ZnO, complex of Mg incorporated on the Zn sublattice and a H interstitial, charge +1, Cs symmetry, local vibrational mode: the 4th highest of 7 found about its light atoms | r2SCAN (remark: its lab check passed, but had no case like this; may lie within the host's longitudinal optical band) | ω_harm 596 cm⁻¹ | harmonic vibrational wavenumber after ²⁴Mg → ²⁶Mg substitution of the defect Mg atom 590 cm⁻¹
molybdenite (MoS₂) (P6₃/mmc), N incorporated on the S sublattice, 2H polytype, at the measured lattice, charge 0, C3v symmetry, local vibrational mode: the highest of 3 | RPBE | ω_harm 576 cm⁻¹
α-cristobalite SiO2(101) with 4.9 single silanols per nm², gain peak (mostly the Si-H stretch of SiH3 bonded to O; the lower in wavenumber of 2 such) in the infrared difference spectrum (after less before, reacting groups only, field normal to the surface, 20 cm-1 line width) of the step O-H* + SiH3(NiPr2) → O-SiH3* + HNiPr2, 1.6 nm² cell | r²SCAN+rVV10 (remark: such values missed their lab check in r2SCAN+rVV10; the product may have lower forms) | harmonic vibrational wavenumber ν̃ 2220 cm⁻¹
Si, O substitutional, charge 0, C2v symmetry, local vibrational mode: the 2nd highest of 2, mostly of atoms other than the defect's O | PBEsol at r²SCAN's lattice | harmonic vibrational frequency (64-site supercell, single k-point) 525 cm⁻¹